Relaxed structures from a DFT study of the reaction Zn(C2H5)2(g) + H* → ZnC2H5* + C2H6(g) (exchange with a surface group; the molecule's C atom bonds to the surface group's H atom, and the rest of the molecule stays on the surface) at a surface N atom on H-covered AlN(000-1); H on three top atoms in four

They can include metastable forms, forms that only their symmetry keeps from distorting, and reference structures, such as a clean host or a free molecule. Many lattices were held, and may come from another functional. Learned potentials proposed many of the starting structures, and made any amorphous part.

A slab (48 Al, 4 C, 37 H, 51 N and 1 Zn atoms), relaxed in r2SCAN+rVV10 with the first 45 atoms held:
141
Lattice="10.7519 0 0 -5.3759 9.3114 0 0 0 27.5" pbc="T T F"
H 0.842 0.057 6
H 2.317 0.795 6
H 7.594 2.252 6
H 6.218 3.161 6
H 7.692 3.899 6
H 2.218 5.356 6
H 0.842 6.265 6
H 2.317 7.003 6
H -3.158 8.459 6
N 1.792 0 6.337
N 7.168 3.104 6.337
N 1.792 6.208 6.337
H 7.168 0 6.707
H -0.896 1.552 6.707
H 4.48 1.552 6.707
H 1.792 3.104 6.707
H -0.896 4.656 6.707
H 4.48 4.656 6.707
H -3.584 6.208 6.707
H -0.896 7.76 6.707
H 4.48 7.76 6.707
Al 1.792 0 8.287
Al 7.168 0 8.287
Al -0.896 1.552 8.287
Al 4.48 1.552 8.287
Al 1.792 3.104 8.287
Al 7.168 3.104 8.287
Al -0.896 4.656 8.287
Al 4.48 4.656 8.287
Al -3.584 6.208 8.287
Al 1.792 6.208 8.287
Al -0.896 7.76 8.287
Al 4.48 7.76 8.287
N 3.584 0 8.875
N 8.96 0 8.875
N 0.896 1.552 8.875
N 6.272 1.552 8.875
N -1.792 3.104 8.875
N 3.584 3.104 8.875
N 0.896 4.656 8.875
N 6.272 4.656 8.875
N -1.792 6.208 8.875
N 3.584 6.208 8.875
N -4.48 7.76 8.875
N 0.896 7.76 8.875
Al 8.96 0.001 10.748
Al 3.584 3.105 10.748
Al -1.792 6.208 10.748
Al 3.58 0 10.758
Al 0.897 1.55 10.759
Al 6.275 1.558 10.763
Al 8.953 3.104 10.763
Al 0.899 4.662 10.764
Al 6.275 4.65 10.763
Al 3.578 6.208 10.763
Al -4.478 7.763 10.758
Al 0.9 7.754 10.763
N 1.792 0 11.381
N 7.169 0.001 11.366
N -0.895 1.552 11.369
N 4.479 1.551 11.367
N 1.792 3.103 11.369
N 7.167 3.105 11.395
N -0.897 4.656 11.366
N 4.48 4.656 11.368
N -3.585 6.21 11.369
N 1.793 6.208 11.394
N -0.898 7.76 11.368
N 4.482 7.761 11.369
Al 7.156 0 13.24
Al 4.484 1.547 13.241
Al -0.894 1.56 13.244
Al 1.784 3.105 13.244
Al -0.891 4.645 13.242
Al 4.487 4.666 13.243
Al 7.16 6.208 13.243
Al -0.892 7.765 13.242
Al 4.483 7.753 13.243
Al 1.791 0.003 13.265
Al 7.167 3.105 13.295
Al 1.792 6.208 13.294
N 3.588 0.002 13.868
N 6.26 1.536 13.87
N 0.892 1.557 13.872
N -1.775 3.103 13.871
N 3.586 3.105 13.872
N 0.887 4.64 13.869
N 6.264 4.675 13.872
N -1.794 6.205 13.868
N 3.605 6.21 13.871
N 0.885 7.776 13.865
N 6.269 7.757 13.876
N 3.582 9.31 13.871
Al 8.951 0.001 15.731
Al 3.586 3.109 15.733
Al -1.788 6.201 15.729
Al -1.831 9.304 15.745
Al 0.911 1.522 15.755
Al 6.304 1.608 15.763
Al 8.892 3.102 15.765
Al 6.305 4.599 15.767
Al 0.929 4.714 15.764
Al 3.517 6.207 15.764
Al 0.926 7.703 15.758
Al -4.455 7.797 15.754
N 1.792 0.005 16.331
N 4.473 1.548 16.331
N 9.851 1.546 16.319
N 1.796 3.105 16.318
N 7.164 3.103 16.296
N -0.895 4.65 16.329
N 4.482 4.66 16.332
N -3.583 6.212 16.33
N 1.792 6.211 16.291
N -0.898 7.757 16.305
N 4.484 7.763 16.334
N 1.785 9.31 16.328
H -0.883 1.541 17.344
H 1.787 3.088 17.342
H -0.926 7.752 17.329
H 4.49 1.556 17.356
H 4.472 4.644 17.356
H -0.899 4.662 17.353
H -3.554 6.218 17.355
H 4.459 7.768 17.358
H 1.794 9.306 17.352
Zn 1.913 0.196 18.383
H 0.356 2.406 18.661
H -0.233 9.099 18.737
H -2.051 7.304 18.919
C 0.873 1.662 19.286
C -2.193 8.302 19.367
C -0.819 8.932 19.652
H 2.606 2.929 19.757
H 0.067 1.178 19.86
H 4.455 0.6 20.131
C 1.788 2.406 20.271
H -2.674 8.097 20.333
H -0.188 8.32 20.31
H 1.263 3.16 20.872
H 2.264 1.711 20.971

A slab (48 Al, 4 C, 37 H, 51 N and 1 Zn atoms), relaxed in r2SCAN+rVV10 with the first 45 atoms held:
141
Lattice="10.7519 0 0 -5.3759 9.3114 0 0 0 27.5" pbc="T T F"
H 0.842 0.057 6
H 2.317 0.795 6
H 7.594 2.252 6
H 6.218 3.161 6
H 7.692 3.899 6
H 2.218 5.356 6
H 0.842 6.265 6
H 2.317 7.003 6
H -3.158 8.459 6
N 1.792 0 6.337
N 7.168 3.104 6.337
N 1.792 6.208 6.337
H 7.168 0 6.707
H -0.896 1.552 6.707
H 4.48 1.552 6.707
H 1.792 3.104 6.707
H -0.896 4.656 6.707
H 4.48 4.656 6.707
H -3.584 6.208 6.707
H -0.896 7.76 6.707
H 4.48 7.76 6.707
Al 1.792 0 8.287
Al 7.168 0 8.287
Al -0.896 1.552 8.287
Al 4.48 1.552 8.287
Al 1.792 3.104 8.287
Al 7.168 3.104 8.287
Al -0.896 4.656 8.287
Al 4.48 4.656 8.287
Al -3.584 6.208 8.287
Al 1.792 6.208 8.287
Al -0.896 7.76 8.287
Al 4.48 7.76 8.287
N 3.584 0 8.875
N 8.96 0 8.875
N 0.896 1.552 8.875
N 6.272 1.552 8.875
N -1.792 3.104 8.875
N 3.584 3.104 8.875
N 0.896 4.656 8.875
N 6.272 4.656 8.875
N -1.792 6.208 8.875
N 3.584 6.208 8.875
N -4.48 7.76 8.875
N 0.896 7.76 8.875
Al 3.584 3.105 10.749
Al 3.583 9.307 10.745
Al 0.898 1.55 10.761
Al 6.276 1.557 10.762
Al 8.952 3.109 10.761
Al 0.9 4.662 10.764
Al 6.275 4.654 10.764
Al -1.792 6.206 10.752
Al 3.578 6.207 10.767
Al 0.9 7.75 10.764
Al -4.477 7.761 10.756
Al -1.793 9.31 10.755
N 4.479 1.549 11.365
N 9.848 1.551 11.351
N 1.794 3.106 11.366
N 7.166 3.107 11.391
N -0.894 4.657 11.374
N 4.482 4.657 11.37
N -3.584 6.212 11.38
N 1.793 6.206 11.404
N -0.896 7.759 11.371
N 4.486 7.76 11.375
N -3.581 9.306 11.371
N 1.791 9.308 11.365
Al 4.486 1.55 13.239
Al 9.839 1.557 13.216
Al 1.789 3.111 13.246
Al 4.488 4.666 13.246
Al -0.89 7.762 13.244
Al -3.583 9.306 13.248
Al 1.777 9.304 13.237
Al 7.166 3.111 13.287
Al -0.878 4.645 13.255
Al 1.79 6.195 13.31
Al 7.162 6.215 13.259
Al 4.49 7.752 13.253
N 0.875 1.546 13.795
N 3.588 0 13.871
N 6.266 1.536 13.86
N -1.779 3.102 13.862
N 3.595 3.104 13.864
N 0.893 4.63 13.902
N 6.266 4.679 13.876
N -1.789 6.206 13.881
N 3.607 6.211 13.878
N -4.475 7.769 13.911
N 0.883 7.77 13.875
N 3.577 9.307 13.863
Al 0.885 1.559 15.642
Al 3.544 0.004 15.745
Al 6.31 1.613 15.744
Al 3.545 3.113 15.736
Al -1.779 6.193 15.74
Al 3.566 9.307 15.719
Al 8.886 3.11 15.751
Al 0.968 4.633 15.842
Al 6.297 4.608 15.769
Al 3.519 6.205 15.771
Al 0.927 7.683 15.764
Al -4.443 7.847 15.807
N 9.841 1.548 16.282
N 4.489 1.553 16.326
N 7.163 3.109 16.297
N -0.893 4.642 16.337
N 4.478 4.657 16.329
N -3.579 6.23 16.346
N 1.793 6.192 16.308
N -0.904 7.763 16.334
N 4.482 7.772 16.344
N 1.779 9.306 16.323
N 1.794 0.094 16.365
N 1.799 3.01 16.359
H 7.171 0.002 17.346
H -0.874 1.554 17.304
H 4.585 1.579 17.346
H -0.923 4.624 17.36
H 4.447 4.622 17.353
H -3.557 6.195 17.37
H -0.905 7.757 17.358
H 4.436 7.78 17.367
Zn 2.163 1.621 17.843
H -0.09 2.936 18.903
H 0.844 5.275 18.866
H 4.928 2.273 19.299
H -1.357 4.05 19.432
H 3.788 3.579 19.586
C 2.868 1.592 19.666
C -0.369 3.651 19.686
C 0.683 4.744 19.81
H 3.165 0.571 19.936
C 4.042 2.555 19.882
H 1.647 4.32 20.102
H 2.05 1.85 20.35
H -0.479 3.088 20.617
H 0.403 5.479 20.57
H 4.364 2.595 20.93

A slab (48 Al, 4 C, 37 H, 51 N and 1 Zn atoms), relaxed in r2SCAN+rVV10 with the first 45 atoms held:
141
Lattice="10.7519 0 0 -5.3759 9.3114 0 0 0 27.5" pbc="T T F"
H 0.842 0.057 6
H 2.317 0.795 6
H 7.594 2.252 6
H 6.218 3.161 6
H 7.692 3.899 6
H 2.218 5.356 6
H 0.842 6.265 6
H 2.317 7.003 6
H -3.158 8.459 6
N 1.792 0 6.337
N 7.168 3.104 6.337
N 1.792 6.208 6.337
H 7.168 0 6.707
H -0.896 1.552 6.707
H 4.48 1.552 6.707
H 1.792 3.104 6.707
H -0.896 4.656 6.707
H 4.48 4.656 6.707
H -3.584 6.208 6.707
H -0.896 7.76 6.707
H 4.48 7.76 6.707
Al 1.792 0 8.287
Al 7.168 0 8.287
Al -0.896 1.552 8.287
Al 4.48 1.552 8.287
Al 1.792 3.104 8.287
Al 7.168 3.104 8.287
Al -0.896 4.656 8.287
Al 4.48 4.656 8.287
Al -3.584 6.208 8.287
Al 1.792 6.208 8.287
Al -0.896 7.76 8.287
Al 4.48 7.76 8.287
N 3.584 0 8.875
N 8.96 0 8.875
N 0.896 1.552 8.875
N 6.272 1.552 8.875
N -1.792 3.104 8.875
N 3.584 3.104 8.875
N 0.896 4.656 8.875
N 6.272 4.656 8.875
N -1.792 6.208 8.875
N 3.584 6.208 8.875
N -4.48 7.76 8.875
N 0.896 7.76 8.875
Al 8.961 0 10.748
Al 3.584 3.104 10.748
Al -1.792 6.207 10.748
Al 3.581 0 10.758
Al 0.898 1.549 10.759
Al 6.276 1.557 10.763
Al 8.953 3.104 10.763
Al 6.275 4.65 10.764
Al 0.899 4.661 10.764
Al 3.578 6.207 10.763
Al -4.478 7.763 10.759
Al 0.9 7.754 10.763
N 1.792 0 11.381
N 7.17 0 11.367
N -0.895 1.551 11.369
N 4.479 1.551 11.367
N 1.792 3.102 11.369
N 7.168 3.104 11.395
N -0.897 4.656 11.366
N 4.48 4.655 11.366
N -3.584 6.209 11.368
N 1.793 6.208 11.394
N -0.897 7.76 11.368
N 4.481 7.76 11.368
Al 7.158 0 13.242
Al 4.485 1.546 13.24
Al -0.893 1.559 13.244
Al 1.784 3.105 13.244
Al -0.89 4.646 13.242
Al 4.487 4.665 13.241
Al 7.161 6.207 13.243
Al -0.891 7.765 13.242
Al 4.483 7.753 13.242
Al 1.791 0.001 13.264
Al 7.168 3.104 13.295
Al 1.792 6.208 13.294
N 3.588 0.001 13.871
N 8.959 -0.001 13.875
N 6.26 1.535 13.869
N 0.893 1.556 13.871
N -1.772 3.102 13.871
N 3.587 3.104 13.869
N 0.888 4.64 13.867
N 6.264 4.673 13.869
N -1.791 6.207 13.87
N 3.605 6.209 13.869
N 0.885 7.776 13.868
N 6.269 7.757 13.872
Al 8.955 0.001 15.736
Al 3.587 3.11 15.73
Al -1.79 6.202 15.733
Al -1.835 9.308 15.747
Al 0.918 1.522 15.755
Al 6.305 1.607 15.761
Al 8.895 3.104 15.766
Al 6.307 4.599 15.764
Al 0.93 4.714 15.761
Al 3.519 6.206 15.762
Al 0.929 7.703 15.761
Al -4.453 7.79 15.751
N 1.791 0.001 16.334
N 7.164 -0.001 16.331
N -0.894 1.549 16.327
N 4.475 1.548 16.331
N 1.796 3.106 16.31
N 7.167 3.101 16.291
N -0.893 4.653 16.33
N 4.484 4.659 16.329
N -3.583 6.207 16.32
N 1.794 6.21 16.29
N -0.897 7.762 16.321
N 4.486 7.761 16.333
H 1.792 3.092 17.333
H -3.559 6.223 17.345
H -0.921 7.749 17.345
H 7.172 0 17.355
H -0.876 1.552 17.351
H 4.479 1.571 17.355
H 4.475 4.645 17.354
H -0.899 4.666 17.355
H 4.472 7.753 17.358
Zn 1.754 0.033 18.406
H 0.562 2.431 18.778
H -2.284 7.075 18.804
H 3.111 2.838 18.961
C 1.227 1.742 19.322
C -3.061 7.655 19.327
H -3.937 6.983 19.355
C 2.475 2.505 19.796
H 0.65 1.455 20.212
H 3.111 1.871 20.423
H 2.243 3.405 20.381
C -2.602 7.911 20.768
H -1.679 8.502 20.794
H -2.407 6.991 21.334
H -3.35 8.482 21.327

A slab (48 Al, 4 C, 37 H, 51 N and 1 Zn atoms), relaxed in r2SCAN+rVV10 with the first 45 atoms held:
141
Lattice="10.7519 0 0 -5.3759 9.3114 0 0 0 27.5" pbc="T T F"
H 0.842 0.057 6
H 2.317 0.795 6
H 7.594 2.252 6
H 6.218 3.161 6
H 7.692 3.899 6
H 2.218 5.356 6
H 0.842 6.265 6
H 2.317 7.003 6
H -3.158 8.459 6
N 1.792 0 6.337
N 7.168 3.104 6.337
N 1.792 6.208 6.337
H 7.168 0 6.707
H -0.896 1.552 6.707
H 4.48 1.552 6.707
H 1.792 3.104 6.707
H -0.896 4.656 6.707
H 4.48 4.656 6.707
H -3.584 6.208 6.707
H -0.896 7.76 6.707
H 4.48 7.76 6.707
Al 1.792 0 8.287
Al 7.168 0 8.287
Al -0.896 1.552 8.287
Al 4.48 1.552 8.287
Al 1.792 3.104 8.287
Al 7.168 3.104 8.287
Al -0.896 4.656 8.287
Al 4.48 4.656 8.287
Al -3.584 6.208 8.287
Al 1.792 6.208 8.287
Al -0.896 7.76 8.287
Al 4.48 7.76 8.287
N 3.584 0 8.875
N 8.96 0 8.875
N 0.896 1.552 8.875
N 6.272 1.552 8.875
N -1.792 3.104 8.875
N 3.584 3.104 8.875
N 0.896 4.656 8.875
N 6.272 4.656 8.875
N -1.792 6.208 8.875
N 3.584 6.208 8.875
N -4.48 7.76 8.875
N 0.896 7.76 8.875
Al 8.961 0 10.748
Al 3.584 3.104 10.748
Al -1.792 6.208 10.748
Al 3.581 0 10.759
Al 0.898 1.549 10.758
Al 6.276 1.558 10.764
Al 8.954 3.104 10.763
Al 0.899 4.662 10.763
Al 6.275 4.65 10.764
Al 3.577 6.208 10.764
Al -4.478 7.763 10.759
Al 0.9 7.754 10.763
N 1.792 0 11.382
N 7.169 0 11.366
N -0.894 1.551 11.368
N 4.478 1.551 11.368
N 1.791 3.102 11.368
N 7.169 3.104 11.394
N -0.896 4.657 11.367
N 4.479 4.655 11.366
N -3.584 6.21 11.369
N 1.792 6.208 11.395
N -0.897 7.761 11.367
N 4.481 7.76 11.369
Al 7.157 0.001 13.24
Al 4.484 1.547 13.243
Al -0.893 1.559 13.242
Al 1.784 3.105 13.243
Al -0.889 4.647 13.242
Al 4.486 4.667 13.242
Al 7.16 6.208 13.245
Al -0.892 7.766 13.241
Al 4.483 7.753 13.245
Al 7.168 3.105 13.294
Al 1.792 6.208 13.295
Al -3.585 9.31 13.265
N 8.958 0.002 13.871
N 6.261 1.536 13.865
N 0.894 1.555 13.875
N -1.771 3.103 13.869
N 3.584 3.107 13.869
N 0.888 4.639 13.871
N 6.263 4.673 13.869
N -1.789 6.208 13.872
N 3.602 6.21 13.871
N 0.884 7.777 13.869
N 6.269 7.756 13.875
N -1.789 9.31 13.872
Al 3.542 0.008 15.749
Al 8.952 0.001 15.732
Al 3.588 3.111 15.73
Al -1.789 6.203 15.732
Al 0.922 1.517 15.754
Al 6.303 1.609 15.758
Al 8.895 3.106 15.761
Al 6.306 4.599 15.763
Al 0.929 4.714 15.764
Al 3.518 6.21 15.765
Al 0.928 7.706 15.762
Al -4.461 7.792 15.76
N 1.792 -0.001 16.343
N 7.162 0.002 16.329
N -0.892 1.551 16.332
N 4.479 1.554 16.311
N 1.792 3.103 16.324
N 7.169 3.102 16.286
N -0.893 4.653 16.33
N 4.482 4.661 16.33
N -3.579 6.207 16.317
N 1.789 6.21 16.292
N -0.901 7.765 16.334
N 4.477 7.766 16.321
H 4.458 1.569 17.334
H 1.819 3.093 17.348
H -3.582 6.22 17.341
H 4.491 7.771 17.346
H 7.171 0.005 17.353
H 9.837 1.55 17.356
H 4.478 4.647 17.355
H -0.904 4.665 17.354
H -0.889 7.749 17.359
Zn -3.519 9.207 18.422
H 5.775 6.941 18.664
H 3.125 2.217 18.758
H 4.94 0.373 18.962
C 2.966 1.294 19.339
H -2.522 6.403 19.323
C -4.37 7.609 19.295
C 4.33 0.747 19.797
C -3.299 6.769 20.01
H 5.678 7.984 20.052
H 2.418 1.626 20.232
H 4.945 1.491 20.32
H 7.048 5.885 20.519
H -1.17 9.21 20.477
H -2.775 7.361 20.766

A slab (48 Al, 4 C, 37 H, 51 N and 1 Zn atoms), relaxed in r2SCAN+rVV10 with the first 45 atoms held:
141
Lattice="10.7519 0 0 -5.3759 9.3114 0 0 0 27.5" pbc="T T F"
H 0.842 0.057 6
H 2.317 0.795 6
H 7.594 2.252 6
H 6.218 3.161 6
H 7.692 3.899 6
H 2.218 5.356 6
H 0.842 6.265 6
H 2.317 7.003 6
H -3.158 8.459 6
N 1.792 0 6.337
N 7.168 3.104 6.337
N 1.792 6.208 6.337
H 7.168 0 6.707
H -0.896 1.552 6.707
H 4.48 1.552 6.707
H 1.792 3.104 6.707
H -0.896 4.656 6.707
H 4.48 4.656 6.707
H -3.584 6.208 6.707
H -0.896 7.76 6.707
H 4.48 7.76 6.707
Al 1.792 0 8.287
Al 7.168 0 8.287
Al -0.896 1.552 8.287
Al 4.48 1.552 8.287
Al 1.792 3.104 8.287
Al 7.168 3.104 8.287
Al -0.896 4.656 8.287
Al 4.48 4.656 8.287
Al -3.584 6.208 8.287
Al 1.792 6.208 8.287
Al -0.896 7.76 8.287
Al 4.48 7.76 8.287
N 3.584 0 8.875
N 8.96 0 8.875
N 0.896 1.552 8.875
N 6.272 1.552 8.875
N -1.792 3.104 8.875
N 3.584 3.104 8.875
N 0.896 4.656 8.875
N 6.272 4.656 8.875
N -1.792 6.208 8.875
N 3.584 6.208 8.875
N -4.48 7.76 8.875
N 0.896 7.76 8.875
Al 8.96 0 10.748
Al 3.584 3.104 10.748
Al -1.792 6.207 10.748
Al 3.578 0 10.763
Al 0.899 1.546 10.764
Al 6.275 1.557 10.764
Al 8.953 3.104 10.763
Al 6.276 4.65 10.763
Al 0.898 4.659 10.759
Al 3.58 6.208 10.759
Al -4.477 7.765 10.763
Al 0.898 7.756 10.758
N 1.793 0 11.393
N 4.479 1.553 11.366
N 9.855 1.551 11.366
N 1.792 3.105 11.369
N 7.168 3.103 11.394
N -0.895 4.656 11.368
N 4.479 4.656 11.367
N -3.583 6.207 11.365
N 1.792 6.208 11.382
N -0.893 7.759 11.369
N 4.478 7.759 11.368
N 1.791 9.309 11.37
Al 7.161 -0.001 13.245
Al 4.486 1.543 13.241
Al -0.891 1.562 13.241
Al 1.784 3.103 13.245
Al -0.893 4.649 13.244
Al 4.484 4.661 13.241
Al 7.156 6.208 13.239
Al -0.891 7.766 13.243
Al 4.484 7.754 13.243
Al 1.793 0 13.293
Al 7.168 3.103 13.294
Al 1.791 6.206 13.265
N 8.96 0.002 13.871
N 6.263 1.533 13.869
N 0.887 1.568 13.867
N -1.774 3.105 13.868
N 3.586 3.103 13.872
N 0.894 4.652 13.873
N 6.261 4.672 13.868
N -1.794 6.21 13.869
N 3.588 6.206 13.871
N 6.262 7.744 13.865
N 0.895 7.76 13.881
N -1.771 9.309 13.869
Al 8.965 0.007 15.732
Al 3.587 3.098 15.733
Al -1.802 6.209 15.728
Al 3.547 6.214 15.75
Al 3.52 0.001 15.761
Al 0.93 1.494 15.761
Al 6.304 1.607 15.762
Al 8.893 3.105 15.762
Al 6.305 4.599 15.76
Al 0.911 4.687 15.756
Al 0.922 7.717 15.762
Al -4.448 7.818 15.758
N 4.483 1.547 16.33
N -0.893 1.558 16.329
N 1.796 3.103 16.316
N 7.166 3.103 16.289
N -0.902 4.663 16.312
N 4.477 4.658 16.331
N 1.796 6.2 16.348
N 7.161 6.209 16.327
N -0.892 7.756 16.332
N 4.481 7.763 16.309
N -3.581 9.31 16.288
N 1.791 9.307 16.329
H 1.779 3.115 17.341
H -0.886 4.671 17.336
H 4.464 7.75 17.333
H 7.191 0.008 17.353
H -0.894 1.549 17.354
H 4.473 1.561 17.354
H 4.492 4.66 17.356
H -3.582 6.21 17.352
H -0.918 7.749 17.356
Zn 1.991 5.874 18.387
H 0.225 3.818 18.637
H 3.391 8.929 18.698
H 4.455 6.642 19.008
C 0.857 4.46 19.268
C 3.442 6.84 19.396
H 2.445 2.961 19.53
C 3.274 8.348 19.623
H 0.147 4.983 19.927
H 2.278 8.591 20.013
C 1.745 3.554 20.135
H 4.001 8.764 20.333
H 3.445 6.352 20.381
H 1.175 2.838 20.741
H 2.361 4.141 20.824

A slab (48 Al, 2 C, 31 H, 51 N and 1 Zn atoms), relaxed in r2SCAN+rVV10 with the first 45 atoms held:
133
Lattice="10.7519 0 0 -5.3759 9.3114 0 0 0 27.5" pbc="T T F"
H 0.842 0.057 6
H 2.317 0.795 6
H 7.594 2.252 6
H 6.218 3.161 6
H 7.692 3.899 6
H 2.218 5.356 6
H 0.842 6.265 6
H 2.317 7.003 6
H -3.158 8.459 6
N 1.792 0 6.337
N 7.168 3.104 6.337
N 1.792 6.208 6.337
H 7.168 0 6.707
H -0.896 1.552 6.707
H 4.48 1.552 6.707
H 1.792 3.104 6.707
H -0.896 4.656 6.707
H 4.48 4.656 6.707
H -3.584 6.208 6.707
H -0.896 7.76 6.707
H 4.48 7.76 6.707
Al 1.792 0 8.287
Al 7.168 0 8.287
Al -0.896 1.552 8.287
Al 4.48 1.552 8.287
Al 1.792 3.104 8.287
Al 7.168 3.104 8.287
Al -0.896 4.656 8.287
Al 4.48 4.656 8.287
Al -3.584 6.208 8.287
Al 1.792 6.208 8.287
Al -0.896 7.76 8.287
Al 4.48 7.76 8.287
N 3.584 0 8.875
N 8.96 0 8.875
N 0.896 1.552 8.875
N 6.272 1.552 8.875
N -1.792 3.104 8.875
N 3.584 3.104 8.875
N 0.896 4.656 8.875
N 6.272 4.656 8.875
N -1.792 6.208 8.875
N 3.584 6.208 8.875
N -4.48 7.76 8.875
N 0.896 7.76 8.875
Al 3.584 3.106 10.749
Al 3.582 9.308 10.745
Al 0.897 1.551 10.761
Al 6.275 1.558 10.762
Al 8.951 3.109 10.761
Al 0.9 4.662 10.765
Al 6.274 4.654 10.765
Al -1.792 6.207 10.752
Al 3.577 6.207 10.768
Al 0.9 7.75 10.765
Al -4.478 7.761 10.755
Al -1.793 9.31 10.755
N 4.479 1.55 11.365
N 9.847 1.551 11.351
N 1.794 3.106 11.367
N 7.166 3.107 11.392
N -0.895 4.658 11.374
N 4.481 4.657 11.37
N -3.584 6.213 11.381
N 1.793 6.206 11.403
N -0.897 7.759 11.371
N 4.486 7.76 11.376
N -3.581 9.306 11.37
N 1.791 9.309 11.364
Al 4.485 1.552 13.238
Al 9.837 1.557 13.216
Al 1.789 3.112 13.248
Al 4.487 4.666 13.247
Al -0.891 7.762 13.244
Al -3.584 9.307 13.246
Al 1.776 9.305 13.237
Al 7.165 3.111 13.288
Al -0.878 4.646 13.255
Al 1.789 6.195 13.311
Al 7.161 6.215 13.26
Al 4.489 7.753 13.253
N 0.874 1.545 13.793
N 3.587 0.001 13.871
N 6.264 1.537 13.86
N -1.779 3.103 13.864
N 3.595 3.104 13.866
N 0.891 4.631 13.901
N 6.266 4.68 13.877
N -1.79 6.207 13.882
N 3.607 6.212 13.878
N -4.475 7.77 13.913
N 0.882 7.771 13.874
N 3.576 9.308 13.866
Al 0.884 1.568 15.638
Al 3.547 0.005 15.742
Al 6.309 1.614 15.744
Al 3.539 3.114 15.741
Al -1.779 6.193 15.741
Al 3.565 9.309 15.722
Al 8.885 3.111 15.754
Al 0.97 4.631 15.845
Al 6.294 4.609 15.77
Al 3.518 6.205 15.77
Al 0.927 7.684 15.763
Al -4.446 7.844 15.808
N 9.841 1.549 16.285
N 4.488 1.553 16.329
N 7.161 3.11 16.298
N -0.893 4.642 16.346
N 4.477 4.659 16.329
N -3.58 6.23 16.348
N 1.792 6.194 16.305
N -0.906 7.764 16.333
N 4.482 7.773 16.346
N 1.777 9.307 16.323
N 1.794 0.095 16.366
N 1.796 3.01 16.356
H 7.168 0.004 17.346
H -0.864 1.56 17.307
H 4.581 1.581 17.35
H -0.918 4.631 17.369
H 4.44 4.627 17.353
H -3.56 6.193 17.372
H -0.904 7.76 17.357
H 4.435 7.777 17.37
Zn 2.15 1.538 17.839
H 4.625 2.924 19.169
H 3.189 3.893 19.488
C 2.838 1.743 19.655
C 3.724 2.987 19.793
H 3.39 0.846 19.962
H 1.99 1.816 20.346
H 4.072 3.143 20.822
